Simulation summary

* β-Si3N4(10-10) surface terminated with 4.5 NH2 and 4.5 NH per nm², band of the symmetric N-H stretch of hydrogen-bonded NH2 bonded to Si (4 modes per cell) at the reacting site before the step N-H* + Hf(NMe2)4 → N-Hf(NMe2)3* + HNMe2, lateral cell size 1.3 nm²: DFT (PBEsol) (remark: not checked against measurements) infrared intensity (per cell, field normal to the surface) 8.8 km/mol
* amorphous In-Ga-Zn-O (In:Ga:Zn = 3:2:1), O atom (bonded to 1 In and 2 Ga at 1.85 to 2.32 Å), quenched, defect-free, sample ID 6: HSE06 on r2SCAN geometries (remark: such values missed their lab check; a learned potential made the glass; the sign means little, as η is near 1) quadrupole coupling C_Q of ¹⁷O 5.04 MHz